Q: What does MS1 give for NbPd4 [I4/m]?
A: The N(E) within ~0.2 eV of E_F is 0.777 states/eV per atom.